antifluorite diiridium phosphide by revPBE -> near-Fermi-level density of states (DOS, window half-width ≈ 0.4 eV) 0.341 states/eV per atom
C15 HfMo2, zinc atom occupying a molybdenum lattice site, substitution level 1/16 by DFT-PBEsol -> near-Fermi-level density of states (DOS, window half-width ≈ 0.4 eV) 0.697 states/eV per atom
fcc metallic silver by DFT-PBEsol -> near-Fermi-level density of states (DOS, window half-width ≈ 0.4 eV) 0.287 states/eV per atom
tetragonal CuCr2Se4 (I4_1/amd, tetragonal), iron atom occupying a copper lattice site, substitution level 1/4 by DFT-PBEsol (remark: doubtful: the average over energy may be far from the value at the Fermi level itself, and can even change the other way) -> near-Fermi-level density of states (DOS, window half-width ≈ 0.4 eV) 0.410 states/eV per atom
CsCl-type ScAl, indium atom occupying an aluminum lattice site, substitution level 1/16 by DFT-PBE -> near-Fermi-level density of states (DOS, window half-width ≈ 0.4 eV) 0.538 states/eV per atom
A15 niobium-three-tin, indium atom occupying a tin lattice site, substitution level 1/8 by DFT-r2SCAN -> near-Fermi-level density of states (DOS, window half-width ≈ 0.4 eV) 1.125 states/eV per atom
orthorhombic ScNbB4 (Pmmm, orthorhombic), sulfur atom occupying a boron lattice site (site 2 of 2), substitution level 1/16 by SCAN -> near-Fermi-level density of states (DOS, window half-width ≈ 0.4 eV) 0.252 states/eV per atom
epsilon-elemental iron by DFT-PBE (remark: doubtful) -> near-Fermi-level density of states (DOS, window half-width ≈ 0.4 eV) 1.285 states/eV per atom
cubic LaB6 (lanthanum hexaboride) (Pm-3m, cubic), nitrogen atom occupying a boron lattice site, substitution level 1/24 by WC -> near-Fermi-level density of states (DOS, window half-width ≈ 0.4 eV) 0.164 states/eV per atom
hexagonal YRu3B2 (P6/mmm, hexagonal), neutral ruthenium vacancy, 36 atoms per supercell by DFT-PBEsol -> near-Fermi-level density of states (DOS, window half-width ≈ 0.4 eV) 0.645 states/eV per atom
TiTaSi4 (C2), Ge substituting for Si (site 1 of 4), 1 in 20 by DFT-PBEsol -> near-Fermi-level density of states (DOS, window half-width ≈ 0.4 eV) 0.423 states/eV per atom
monoclinic W2GeSi3 (Pm, monoclinic), neutral tungsten vacancy (next to 1 Ge and 9 Si), 24 atoms per supercell by r2SCAN+rVV10 -> near-Fermi-level density of states (DOS, window half-width ≈ 0.4 eV) 0.115 states/eV per atom